| Compound | Space group | Method | Remark | Energy of mixing ΔE_mix (reference states: BaSbAs2 and BaSbP2, both in space group C2/m) [meV per atom] |
|---|---|---|---|---|
| monoclinic BaSbAsP | C2 | HSE | doubtful: it includes the strain energy of another functional's geometry | 9.772 |